DFT results

Compound & System & Functional & Remark & ⁶⁹Ga nuclear quadrupole coupling eQV_zz/h [MHz] & Spin density integrated over the atom's Voronoi cell [electrons] \\
\hline
monoclinic gallia & substitutional Sr impurity at the Ga site (SrGa), charge +2, spin 3/2, on the Ga site with 6 O at a mean 2.00 Å, about Cs symmetry, nucleus: Ga with 4 O at 1.81 to 1.88 Å, 1.88 Å from the atom with the most spin, mean of 2 alike & r²SCAN on HSE06 geometries & a lower, rearranged state exists; a state with opposed spins is lower; the ground state is unsure & 20.9 & -0.004 \\
gallium(III) nitride (GaN) & Mg-Mg pair (MgGa–MgGa), charge -1, spin 1/2, about Cs symmetry, nucleus: Ga with 4 N at 1.92 to 1.97 Å, 4.53 Å from the atom with the most spin, mean of 2 alike & PBEsol on HSE06 geometries & - & -8.73 & 0.001 \\